First-principles data

When the band of the antisymmetric C-H stretch of CH3 bonded to N (mixed with the C-H stretch of CH3 bonded to N; the 2nd highest in wavenumber of 3 such; 7 modes per cell) at the reacting site after the step Hf(NMe2)4 → Hf(NMe2)3* + NMe2* on bare AlN(10-10) surface (0.9 nm² cell) is calculated with PBEsol (remark: not checked against measurements; the product may have lower forms; rough, from few k-points), the infrared intensity per cell, sum of the two in-plane polarizations is 170 km/mol.
When hydrogen interstitial (H_i) in amorphous In-Hf oxide with In:Hf = 5:1 (18 sampled sites that can trap electrons, Fermi level at the conduction band minimum) is calculated with DD-PBE0 (remark: a learned potential made the glass; not checked against measurements), the share of sites most stable in charge state +1 is 94 % and the share of sites most stable in charge state -1 is 6 %.
When O2 on Ir(211) with 9.1 preadsorbed O atoms per nm² (1.09 nm² cell) is calculated with rev-vdW-DF2 (remark: the layer rearranges into a higher form than its reference, and a lower one may exist; the layer has a lower arrangement that the search missed; the search may have missed a lower arrangement of the layer), the shortest O-Ir distance (adsorbate O, surface Ir) is 1.99 Å and the d(O–O) in the adsorbate is 1.40 Å.
We ran ωB97M-V/SMD//B3LYP-D4 on the second intermediate in the aqueous cleavage of the Ge-O bond of Ge(OH)3-OSiH3 (a cluster model of SiGe's oxide) by water (2 further explicit waters, in pure water, associative path; at this point: adduct) and found that its bond order (Wiberg) of the Ge–O linkage to the departing fragment is 0.56, its net atomic charge of the germanium centre from intrinsic atomic orbitals is 1.72 e and its q_IAO(leaving O) is -1.02 e.